Computed values

Compound & Symmetry & Theory & Result \\
\hline
YCd3 & Cmcm & r2SCAN meta-GGA & a-axis plasma energy 4.0 eV; b-axis plasma energy 4.6 eV; ω$_p$ (E ∥ c) 5.4 eV \\
tetragonal Ta$_8$Rh & I4/mmm & PBEsol + SOC & unscreened plasma energy ħω_pl 5.1 eV; RMS Fermi speed 0.47 ×10⁶ m/s; total DOS at the Fermi level (both spins) 0.78 per eV per atom; λ$_{ep}$ 0.46; electron–phonon transport coupling constant λ$_{tr}$ 0.46; median phonon energy weighted by α_tr²F(ω)/ω 15 meV \\
Y3Ag2Al9 & Immm & r2SCAN meta-GGA & unscreened plasma energy ħω_pl 3.1 eV; RMS Fermi speed 0.50 ×10⁶ m/s; Allen–Dynes logarithmically averaged phonon energy 17 meV; λ-weighted rms phonon frequency √⟨ω²⟩ 24 meV; Eliashberg function moment 2∫ω α²F(ω) dω 150 meV²; phonon energy ħω where cumulative λ(ω) reaches λ/2 17 meV \\
cubic NiCu$_7$ & Fm-3m & r2SCAN meta-GGA & unscreened plasma energy ħω_pl 6.3 eV; RMS Fermi speed 0.76 ×10⁶ m/s; total DOS at the Fermi level (both spins) 0.30 per eV per atom; λ$_{ep}$ 0.09; electron–phonon transport coupling constant λ$_{tr}$ 0.10; median phonon energy weighted by α_tr²F(ω)/ω 20 meV \\
hexagonal LaNiCu$_4$ & P-6m2 & r2SCAN meta-GGA & a-axis plasma energy 3.2 eV; ω$_p$ (E ∥ c) 5.3 eV \\
D019 MoRh3 & P63/mmc & r2SCAN meta-GGA & unscreened plasma energy ħω_pl 4.9 eV; RMS Fermi speed 0.39 ×10⁶ m/s; Allen–Dynes logarithmically averaged phonon energy 21 meV; λ-weighted rms phonon frequency √⟨ω²⟩ 22 meV; Eliashberg function moment 2∫ω α²F(ω) dω 230 meV²; phonon energy ħω where cumulative λ(ω) reaches λ/2 22 meV \\
tetragonal TiPt$_8$ & I4/mmm & r2SCAN meta-GGA & unscreened plasma energy ħω_pl 6.0 eV; RMS Fermi speed 0.46 ×10⁶ m/s; Allen–Dynes logarithmically averaged phonon energy 13 meV; λ-weighted rms phonon frequency √⟨ω²⟩ 14 meV; Eliashberg function moment 2∫ω α²F(ω) dω 75 meV²; phonon energy ħω where cumulative λ(ω) reaches λ/2 13 meV \\
Cu15Si4-type Li$_{15}$Ge$_4$ & - & r2SCAN meta-GGA & unscreened plasma energy ħω_pl 1.7 eV; RMS Fermi speed 0.21 ×10⁶ m/s; Allen–Dynes logarithmically averaged phonon energy 25 meV; λ-weighted rms phonon frequency √⟨ω²⟩ 33 meV; Eliashberg function moment 2∫ω α²F(ω) dω 500 meV²; phonon energy ħω where cumulative λ(ω) reaches λ/2 30 meV \\
tetragonal TaRh$_2$Zn & I4/mmm & PBEsol + SOC & unscreened plasma energy ħω_pl 4.9 eV; RMS Fermi speed 0.65 ×10⁶ m/s; total DOS at the Fermi level (both spins) 0.31 per eV per atom; λ$_{ep}$ 0.23; electron–phonon transport coupling constant λ$_{tr}$ 0.26; median phonon energy weighted by α_tr²F(ω)/ω 15 meV \\
tetragonal Y$_2$Pd$_4$P$_3$ & I-4m2 & r2SCAN meta-GGA & unscreened plasma energy ħω_pl 2.9 eV; RMS Fermi speed 0.49 ×10⁶ m/s; total DOS at the Fermi level (both spins) 0.23 per eV per atom; λ$_{ep}$ 0.54; electron–phonon transport coupling constant λ$_{tr}$ 0.67; median phonon energy weighted by α_tr²F(ω)/ω 5.7 meV \\
Pd4Se & P-421c & r2SCAN meta-GGA & unscreened plasma energy ħω_pl 2.6 eV; RMS Fermi speed 0.31 ×10⁶ m/s; total DOS at the Fermi level (both spins) 0.44 per eV per atom; λ$_{ep}$ 0.30; electron–phonon transport coupling constant λ$_{tr}$ 0.31; median phonon energy weighted by α_tr²F(ω)/ω 12 meV \\
monoclinic Sc$_3$S$_4$ & C2/m & r2SCAN meta-GGA & unscreened plasma energy ħω_pl 3.2 eV; RMS Fermi speed 0.51 ×10⁶ m/s; total DOS at the Fermi level (both spins) 0.31 per eV per atom; λ$_{ep}$ 0.27; electron–phonon transport coupling constant λ$_{tr}$ 0.32; median phonon energy weighted by α_tr²F(ω)/ω 23 meV \\
cubic Y$_4$Rh$_7$Sn$_6$ & Im-3m & r2SCAN meta-GGA & unscreened plasma energy ħω_pl 2.9 eV; RMS Fermi speed 0.34 ×10⁶ m/s; total DOS at the Fermi level (both spins) 0.53 per eV per atom; λ$_{ep}$ 0.34; electron–phonon transport coupling constant λ$_{tr}$ 0.34; median phonon energy weighted by α_tr²F(ω)/ω 14 meV \\
orthorhombic Zr$_3$Rh & Cmcm & r2SCAN meta-GGA & unscreened plasma energy ħω_pl 3.1 eV; RMS Fermi speed 0.27 ×10⁶ m/s; Allen–Dynes logarithmically averaged phonon energy 13 meV; λ-weighted rms phonon frequency √⟨ω²⟩ 15 meV; Eliashberg function moment 2∫ω α²F(ω) dω 190 meV²; phonon energy ħω where cumulative λ(ω) reaches λ/2 14 meV \\
tetragonal CaNi$_2$Ge$_2$ & I4/mmm & r2SCAN meta-GGA & unscreened plasma energy ħω_pl 5.3 eV; RMS Fermi speed 0.55 ×10⁶ m/s; total DOS at the Fermi level (both spins) 0.58 per eV per atom; λ$_{ep}$ 0.43; electron–phonon transport coupling constant λ$_{tr}$ 0.46; median phonon energy weighted by α_tr²F(ω)/ω 13 meV \\
cubic Ti$_3$TaN$_4$ & Pm-3m & PBEsol + SOC & unscreened plasma energy ħω_pl 8.5 eV; RMS Fermi speed 0.80 ×10⁶ m/s; Allen–Dynes logarithmically averaged phonon energy 27 meV; λ-weighted rms phonon frequency √⟨ω²⟩ 36 meV; Eliashberg function moment 2∫ω α²F(ω) dω 1300 meV²; phonon energy ħω where cumulative λ(ω) reaches λ/2 24 meV \\
Nd5Sb3 & P63/mcm & r2SCAN meta-GGA & unscreened plasma energy ħω_pl 2.8 eV; RMS Fermi speed 0.32 ×10⁶ m/s; total DOS at the Fermi level (both spins) 0.88 per eV per atom; λ$_{ep}$ 0.43; electron–phonon transport coupling constant λ$_{tr}$ 0.48; median phonon energy weighted by α_tr²F(ω)/ω 10 meV \\
orthorhombic YPdAl & Pnma & r2SCAN meta-GGA & a-axis plasma energy 3.6 eV; b-axis plasma energy 4.0 eV; ω$_p$ (E ∥ c) 2.8 eV \\
cubic ordered Mg$_{0.5}$Cd$_{0.5}$Ag & Fm-3m & r2SCAN meta-GGA & unscreened plasma energy ħω_pl 8.7 eV; RMS Fermi speed 1.44 ×10⁶ m/s; total DOS at the Fermi level (both spins) 0.26 per eV per atom; λ$_{ep}$ 0.29; electron–phonon transport coupling constant λ$_{tr}$ 0.30; median phonon energy weighted by α_tr²F(ω)/ω 8.3 meV \\
cubic TbOsGa$_3$ & Pm-3m & r2SCAN meta-GGA & unscreened plasma energy ħω_pl 3.6 eV; RMS Fermi speed 0.45 ×10⁶ m/s; total DOS at the Fermi level (both spins) 0.41 per eV per atom; λ$_{ep}$ 0.52; electron–phonon transport coupling constant λ$_{tr}$ 0.51; median phonon energy weighted by α_tr²F(ω)/ω 13 meV \\
SrMg6Zn6 & Immm & r2SCAN meta-GGA & unscreened plasma energy ħω_pl 5.3 eV; RMS Fermi speed 0.79 ×10⁶ m/s; total DOS at the Fermi level (both spins) 0.33 per eV per atom; λ$_{ep}$ 0.33; electron–phonon transport coupling constant λ$_{tr}$ 0.33; median phonon energy weighted by α_tr²F(ω)/ω 13 meV \\
rhombohedral Ti$_4$C$_3$N & R-3m & r2SCAN meta-GGA & unscreened plasma energy ħω_pl 4.4 eV; RMS Fermi speed 0.67 ×10⁶ m/s; Allen–Dynes logarithmically averaged phonon energy 46 meV; λ-weighted rms phonon frequency √⟨ω²⟩ 55 meV; Eliashberg function moment 2∫ω α²F(ω) dω 770 meV²; phonon energy ħω where cumulative λ(ω) reaches λ/2 46 meV \\
LaCoNiAs2 & P4/nmm & r2SCAN meta-GGA & unscreened plasma energy ħω_pl 3.9 eV; RMS Fermi speed 0.44 ×10⁶ m/s; Allen–Dynes logarithmically averaged phonon energy 13 meV; λ-weighted rms phonon frequency √⟨ω²⟩ 16 meV; Eliashberg function moment 2∫ω α²F(ω) dω 120 meV²; phonon energy ħω where cumulative λ(ω) reaches λ/2 11 meV \\
B2 TmCd & - & r2SCAN meta-GGA & unscreened plasma energy ħω_pl 4.8 eV; RMS Fermi speed 0.58 ×10⁶ m/s; total DOS at the Fermi level (both spins) 0.66 per eV per atom; λ$_{ep}$ 0.34; electron–phonon transport coupling constant λ$_{tr}$ 0.41; median phonon energy weighted by α_tr²F(ω)/ω 11 meV \\
orthorhombic TbNiC$_2$ & Amm2 & r2SCAN meta-GGA & unscreened plasma energy ħω_pl 3.2 eV; RMS Fermi speed 0.41 ×10⁶ m/s; total DOS at the Fermi level (both spins) 0.28 per eV per atom; λ$_{ep}$ 0.55; electron–phonon transport coupling constant λ$_{tr}$ 0.68; median phonon energy weighted by α_tr²F(ω)/ω 19 meV \\
CuAl2-type iron distannide & - & DFT (PBEsol) & spin-resolved plasma frequency ω$_p$ (each spin) 1.5 eV; DOS at E$_F$ per spin channel 0.12 per eV per atom; spin-resolved e–ph coupling parameter, either spin 0.18; λ$_{tr}$ (each spin) 0.14 \\
tetragonal LaCoGe$_3$ & I4mm & r2SCAN meta-GGA & unscreened plasma energy ħω_pl 3.5 eV; RMS Fermi speed 0.50 ×10⁶ m/s; Allen–Dynes logarithmically averaged phonon energy 17 meV; λ-weighted rms phonon frequency √⟨ω²⟩ 20 meV; Eliashberg function moment 2∫ω α²F(ω) dω 110 meV²; phonon energy ħω where cumulative λ(ω) reaches λ/2 18 meV \\
tetragonal Sm$_2$Pd$_2$Cd & P4/mbm & r2SCAN meta-GGA & unscreened plasma energy ħω_pl 3.8 eV; RMS Fermi speed 0.42 ×10⁶ m/s; total DOS at the Fermi level (both spins) 0.70 per eV per atom; λ$_{ep}$ 0.60; electron–phonon transport coupling constant λ$_{tr}$ 0.55; median phonon energy weighted by α_tr²F(ω)/ω 9.3 meV \\
SrPtSb & P-6m2 & PBEsol + SOC & unscreened plasma energy ħω_pl 4.7 eV; RMS Fermi speed 0.67 ×10⁶ m/s; total DOS at the Fermi level (both spins) 0.49 per eV per atom; λ$_{ep}$ 0.54; electron–phonon transport coupling constant λ$_{tr}$ 0.52; median phonon energy weighted by α_tr²F(ω)/ω 6.9 meV \\
orthorhombic rhodium diselenide (RhSe$_2$) & Pnma & DFT (PBEsol) & a-axis plasma energy 1.5 eV; b-axis plasma energy 1.7 eV; ω$_p$ (E ∥ c) 1.7 eV \\
orthorhombic CaPdIn & Pnma & r2SCAN meta-GGA & a-axis plasma energy 4.0 eV; b-axis plasma energy 5.2 eV; ω$_p$ (E ∥ c) 3.7 eV \\
antifluorite diiridium phosphide & - & PBEsol + SOC & unscreened plasma energy ħω_pl 7.2 eV; RMS Fermi speed 0.86 ×10⁶ m/s; total DOS at the Fermi level (both spins) 0.38 per eV per atom; λ$_{ep}$ 0.29; electron–phonon transport coupling constant λ$_{tr}$ 0.30; median phonon energy weighted by α_tr²F(ω)/ω 16 meV \\